First-principles data

When a free-standing (001) film of 10 cation layers cut from rutile (P42/mnm) TiO2 (in-plane lattice relaxed, with areas as cut, bare) is calculated with one-shot HSE06 on r2SCAN+rVV10 orbitals and geometries (remark: not checked against measurements; these methods wrongly put other TiO2 phases below rutile), the ΔE vs. bulk rutile (P42/mnm) is 344.2 meV per cation.